Computed values

Q: What does HSE06 hybrid DFT give for ZnAu3 (space group Pm-3m)?
A: The E_form is -0.15 eV atom⁻¹.

Q: What does PET-MAD-S 1.6 (machine-learned potential) give for Pt2SSe3 (space group P-3m1) (remark: doubtful: it includes the strain energy of another functional's geometry)?
A: The E_form is -0.46 eV atom⁻¹.

Task: estimate the optB88-vdW result for ZnInGaSnN4 (space group Pm).
Answer: E_form -0.14 eV atom⁻¹

Task: estimate the LAK result for NiAl2 (space group P-62m).
Answer: E_form -0.40 eV atom⁻¹

Task: estimate the PET-MAD-S 1.6 (machine-learned potential) result for CuGa2AsSe2 (space group I-4m2).
Answer: E_form -0.52 eV atom⁻¹

Q: What does GGA-PBEsol give for AgNbWAl9 (space group Fmm2)?
A: The E_form is -0.14 eV atom⁻¹.

Task: estimate the MS-PBEl result for Ag2CuSn (space group Imm2) (remark: doubtful: it includes the strain energy of another functional's geometry).
Answer: E_form 0.03 eV atom⁻¹

Q: What does r2SCAN meta-GGA give for Y2SSe2 (space group Immm)?
A: The E_form is -2.26 eV atom⁻¹.

Task: estimate the SCAN result for La2LuSnN (space group P4/mmm) (remark: doubtful: it includes the strain energy of another functional's geometry).
Answer: E_form -1.12 eV atom⁻¹

Q: What does GGA-PBEsol give for SrCdO2 (space group R-3m)?
A: The E_form is -1.94 eV atom⁻¹.

Task: estimate the GGA-PBEsol result for LaScInN3 (space group Imm2).
Answer: E_form -1.02 eV atom⁻¹

Q: What does DFT-LDA give for Zn3S2Te (space group I-4m2)?
A: The E_form is -0.69 eV atom⁻¹.

Q: What does rSCAN give for NaScSeTe (space group R3m) (remark: doubtful: it includes the strain energy of another functional's geometry)?
A: The E_form is -1.61 eV atom⁻¹.

Task: estimate the GGA-PBEsol result for Ba2PdCuSb2 (space group P-6m2).
Answer: E_form -0.81 eV atom⁻¹

Q: What does PET-OMAD-S (machine-learned potential) give for Hg5Cu (space group P4/mmm)?
A: The E_form is 0.06 eV atom⁻¹.

Task: estimate the SevenNet-0 (machine-learned potential) result for WNi2 (space group Cmcm).
Answer: E_form -0.16 eV atom⁻¹